First-principles data

| Formula | Symmetry | Case | Method | Remark | Result | measured |
|---|---|---|---|---|---|---|
| Cu₇In₆(101̄1) surface | R3̄m, rhombohedral | 13.3 Å film | r²SCAN | - | density of states within about 0.2 eV of the Fermi level 0.291 states/eV per atom | - |
| AgGa2AsSe2 | I-4m2 | - | MACE-MPA-0 (machine-learned potential) | - | shear modulus (Hill average) 17.67 GPa; Young's modulus (Hill average) 47.55 GPa; elastic constant C11 81.86 GPa; elastic constant C12 23.62 GPa; elastic constant C13 44.14 GPa; elastic constant C33 77.78 GPa | - |
| zinc sulfide | P3m1, trigonal | - | N12-SX | - | computed widest gap near the Fermi level 3.493 eV; computed gap between filled and empty levels 3.493 eV | ZnS (phase not stated): band gap = 3.54 eV (298 K) |
| dihafnium sulfide | P3̄m1, trigonal | tungsten replacing hafnium, 1 in 18 | PBEsol | - | substitution energy 2.51 eV | - |
| CuGaTe2 | P3m1 | I substituting for Te (next to 3 Cu and 1 Ga), 1 in 18 | HSE06 | doubtful: it includes the strain energy of another functional's geometry | substitution energy 0.42 eV | - |
| TaMo3 | P4/nmm | W substituting for Ta, 1 in 8 | HSE06 | - | substitution energy 0.64 eV | - |
| Sc₃Rh₂In₄ | P6̄, hexagonal | cadmium replacing indium (12-fold site), 1 in 12 | HSE06 | - | density of states within about 0.4 eV of the Fermi level 0.379 states/eV per atom | - |
| KHg2AlS4 | I222 | (010) surface, 11.2 Å film | PBEsol | - | surface energy 0.17 J/m2 | - |
| Nb₂CuC | P6₃/mmc, hexagonal | - | PBEsol | - | volume 13.7 Å³/atom | - |
| MnFeGa(110) surface | I4mm, tetragonal | 9.2 Å film | r²SCAN | doubtful | work function 4.14 eV | - |
| Hf2CoNi6 | C2/m | (001) surface, 11.9 Å film | PBEsol | - | work function 5.00 eV | - |
| Ba₂MgAu | P4/mmm, tetragonal | - | PBEsol | doubtful | mean Fermi velocity 3.717 10⁵ m/s | - |
| MnPdS2 | R-3m | - | HSE06 | - | magnetic moment 0.75 μB/atom | - |
| KRuPb₂O₆(010) surface | P2₁/c, monoclinic | 6.3 Å film | PBEsol | - | magnetic moment 0.08 μB/atom | - |
| Ge₄N₄SO | Cm, monoclinic | - | AK13 | - | electron effective mass 0.36 m_e | - |
| strontium peroxide | Cmcm, orthorhombic | scandium replacing strontium, 1 in 16 | M05 | - | computed gap between filled and empty levels 3.622 eV; net spin moment of the cell 1 μB; largest spin moment on one atom 0.705 μB | - |
| A15 Mo₃Ge | Pm3̄n, cubic | nickel replacing germanium, 12.5% Ni | LDA | - | density of states within about 0.4 eV of the Fermi level 0.520 states/eV per atom | - |
| SrMg₆Ge₂ | P4/mmm, tetragonal | - | MS-B86bl | - | density of states within about 0.4 eV of the Fermi level 0.328 states/eV per atom | - |
| Ta₃W₂Mo₄ | P3̄m1, trigonal | neutral molybdenum vacancy defect (next to 1 Mo, 4 Ta and 3 W), 36-atom cell, from the pure elements | r²SCAN | - | formation energy 4.15 eV | - |
| Pd₅AuCu₄ | Amm2, orthorhombic | - | r²SCAN+D3(BJ) | - | formation energy -0.12 eV/atom | - |
| ordered Cs₀.₅Rb₁.₅ZnSn | Pm, monoclinic | gallium replacing zinc, 1 in 8 | vdW-DF2 | doubtful: it includes the strain energy of another functional's geometry | substitution energy 0.51 eV | - |
| Ir₂Pt(100) surface | I4/mmm, tetragonal | 6.8 Å film | r²SCAN | - | work function 5.01 eV | - |
| β-nickel diarsenide(100) surface | - | 9.5 Å film | r²SCAN | - | work function 4.86 eV | - |
| Pd₅Au₇ | C2/m, monoclinic | - | PBEsol | - | density of states within about 0.4 eV of the Fermi level 0.697 states/eV per atom | - |